DFT results

DFT (PBE) gives monoclinic Ni3CoSi4 [Pm] (external pressure of 12 GPa) a longest Si bond length in the first coordination shell of 2.603 angstrom and a (V − V0)/V0 of -5.975 %.